DFT results

Calculations on Rh1 Sn3 Sr1 (space group I4mm, #107) with r²SCAN yield an elastic tensor component C11 of 107 GPa, an elastic tensor component C12 of 43.2 GPa, an elastic tensor component C13 of 56.4 GPa, an elastic tensor component C33 of 110 GPa, an elastic tensor component C44 of 21.9 GPa and an elastic tensor component C66 of 28.3 GPa. Calculations on Ba2 Ca1 S3 (space group Immm, #71) with r2SCAN+rVV10 yield an elastic tensor component C44 of 21.2 GPa, an elastic tensor component C55 of 45.7 GPa and an elastic tensor component C66 of 21.2 GPa.